Calculated properties

PBEsol+U gives Cu2NiSiO4 (P2/m) a largest on-site spin moment of 1.718 μ_B.

hybrid DFT (HSE06) gives Al1 Cd1 Cr1 F6 (P312, #149) (in the CrCdInF6 lattice) a largest on-site spin moment of 2.598 μ_B.